Calculated properties

* rhombohedral BaCuSiZn in R3m: HISS+SOC calculated band gap 0.00 eV
* Bi4Te3S3 in Pmn21, +2.25% shear strain between [010] and [100]: PET-OMAD-S+D3(BJ) (machine-learned potential) (remark: doubtful: it relaxed to a cell whose proportions differ from the given one's by over 8%; without LO-TO splitting) top zone-centre optical mode 255 cm⁻¹
* orthorhombic F5InZr in Imm2: HSE06 hybrid DFT calculated band gap 4.45 eV
* tetragonal As2Ga3Sb in I-4m2: DFT (PBEsol) minimum optical phonon frequency ω_min at the Γ point (imaginary modes negative) 55.86 cm⁻¹, Tr(κ_L)/3 at 300 K 19.24 W m-1 K-1, κ_lat ⊥ c at 300 K 20.81 W m-1 K-1, κ_l,avg (300 K, no isotope scattering) 19.59 W m-1 K-1
* tetragonal CaSiZn in I41md: r2SCAN meta-GGA crystal density 3.507 g/cc, nearest-neighbor distance averaged over all atoms 2.662 Å, length of lattice vector a 4.183 Å, c-axis lattice parameter 14.46 Å, mean bond length between the Ca site and its 12 nearest neighbours 3.193 Å
* tetragonal Ge2Si3Sn in I-4m2, ε_[001] = -2.4%, uniaxial: GFN1-xTB (tight binding) strain energy per atom 2.918 meV/atom, axial stress under uniaxial loading (tensile positive) -1.571 GPa
* monoclinic Br2Cl4Cs2Hf in C2/m, (100) plane strained biaxially by +1%: PET-OMAD-S (machine-learned potential) volume per atom 32.1 Å^3/atom
* monoclinic Ba2CaO6Sr3 in C2/m: rigid-ion Morse (force field) (remark: doubtful: the cell and its end members may not have kept one structure) excess enthalpy over a mechanical mixture of P4/mmm SrCaO2 and P4/mmm BaSrO2 -1.299 meV/atom
* orthorhombic AlAsGaN in P2221, (010) plane strained biaxially by +2%: rSCAN (remark: doubtful: the average over energy may be far from the value at the Fermi level itself, and can even change the other way) D(E) averaged from about 0.2 eV below to about 0.2 eV above E_F 0.128 states/eV per atom
* tetragonal CdMg2Se4Zn in P-4m2: DFT (PBEsol) volume per atom 25.6 Å^3/atom
* monoclinic GaLuNb2O8 in Cm: r2SCAN meta-GGA length of lattice vector a 12.89 Å, length of lattice vector b 3.873 Å, c-axis lattice parameter 6.858 Å, crystal density 5.663 g/cc, nearest-neighbor distance averaged over all atoms 1.921 Å, conventional unit cell angle β 106.9 deg
* rhombohedral BiMg2O6Y in R3: WC calculated smallest valence-to-conduction band gap at the same k-point 2.074 eV